Crystal & Case & Method & Remark & Core-level Ti 2p3/2 binding energy (from the vacuum level of the adsorbate-free surface, calibrated to one measured line) [eV] \\
\hline
hydroxylated α-Al2O3(0001), with 15.3 bridging OH per nm² & Ti atom (in C9H21O3Ti; bonded to 3 O, and to 3 O of the surface) of the adsorbed product of the step O-H* + Ti(OiPr)4 → O-Ti(OiPr)3* + iPrOH, coverage 0.73 per nm² & HSE06 ΔSCF on r2SCAN+rVV10 geometries & its lab check passed, but had no case like this; its calibration, in a metal, may not carry over; the product may have lower forms; less sure for a transition metal in a compound & 461.58 \\